| Crystal | Symmetry | Case | Method | Theoretical band gap [eV] |
|---|---|---|---|---|
| tetragonal Pd12WV2 | I4/m, no. 87 | - | PBEsol | 0.00 |
| trigonal La3P2S | P-3m1, no. 164 | (11-20) facet, 10.5 Å film | HSE06 | 0.00 |